Computed values

## KCaCO3F (space group P-6m2), (11-20) surface, 10.3 Å film
r²SCAN+D3(BJ)-ATM results
electron affinity: 1.29 eV